Calculated properties

Calculations on the Σ35 (513)[11-2] symmetric tilt grain boundary in diamond-cubic Si with PBEsol (remark: from thin grains and few k-points, so it can be tenths of an eV off) yield a highest occupied level relative to the bulk valence band maximum of -0.04 eV and a lowest empty level relative to the bulk conduction band minimum of 0.21 eV.